{"formula": "Si-I", "case": "nearest-neighbor Va(Si)–O(i) pair, charge -1, spin 1/2, about C2v symmetry, nucleus: Si with 4 Si at 2.35 to 2.36 Å, 3.94 Å from the atom with the most spin, mean of 4 alike", "xc": "PBEsol on HSE06 geometries", "remark": "the isotropic part lacks core polarization", "Si-29 contact hyperfine constant [MHz]": -13.6, "anisotropic part b of the silicon-29 hyperfine interaction (where A∥ = a + 2b) [MHz]": -1.82}